PBEsol predicts that AgAu (space group R-3m) has a volume of 16.8 Å³ per atom. PET-OMAD-S (machine-learned potential) predicts that In2GaAlSb4 (space group Pm) (+1.6% biaxial strain in the (100) plane) has a volume of 32.0 Å³ per atom. r2SCAN gives CdZnTe2 (space group R-3m) a volume of 25.8 Å³ per atom. PBEsol predicts that BaVSb2 (space group I4/mmm) has a volume of 28.2 Å³ per atom. PBE predicts that HfSi2C2Sn (space group Imm2) has a volume of 15.2 Å³ per atom. SevenNet-l3i5 (machine-learned potential) predicts that SnSiO4 (space group F-43m) has a volume of 22.8 Å³ per atom. PBEsol gives HfZr3O8 (space group R-3m) a volume of 10.8 Å³ per atom. PBE predicts that LiInO2 (space group Pna21) (at 4 GPa) has a volume of 12.6 Å³ per atom.